monoclinic lithium yttrium tungstate (space group P2, monoclinic) | r²SCAN | ΔE_f -2.73 eV per atom
(C4H4N2)(C2Br4) (space group P-1) | r2SCAN+rVV10 | ΔE_f 0.15 eV per atom
Al3PSe3 (space group Pmm2) | r²SCAN | ΔE_f -0.92 eV per atom
tetragonal RuMg₈Gd (space group P4/mmm, tetragonal) | r²SCAN | ΔE_f -0.04 eV per atom
rhombohedral Gd₃Tl₂Rb₃O₈ (space group R3m, rhombohedral) | GGA-PBE | ΔE_f -2.11 eV per atom
monoclinic Mo₂SrO₇ (space group C2, monoclinic) | r²SCAN | ΔE_f -2.41 eV per atom
LiNiPd2 (space group Fm-3m) | r²SCAN | ΔE_f -0.18 eV per atom
NpPt2Si2 (space group I4/mmm) | r²SCAN | ΔE_f -0.96 eV per atom
orthorhombic calcium niobium oxynitride (space group I2₁2₁2₁, orthorhombic) | r2SCAN+rVV10 | ΔE_f -2.58 eV per atom
RbLiBe2Cl6 (space group C2/c) | GGA-PBE | ΔE_f -1.66 eV per atom
rhombohedral NbLiBr₆ (space group R-3, rhombohedral) | r2SCAN+D4 | ΔE_f -1.17 eV per atom
K2CaSnO4 (space group P2/m) | r²SCAN | ΔE_f -2.14 eV per atom
monoclinic Al₂Be₂Se₅ (space group C2, monoclinic) | r2SCAN+rVV10 | ΔE_f -0.97 eV per atom
cubic Bi₂Pt₃S₂ (space group I2₁3, cubic) | r²SCAN | ΔE_f -0.38 eV per atom
hexagonal Mn₆HfGe₆ (space group P6/mmm, hexagonal) | r²SCAN | ΔE_f -0.26 eV per atom
cubic Al₉Cu₃Ni₄ (space group Pm-3m, cubic) | r²SCAN | ΔE_f -0.38 eV per atom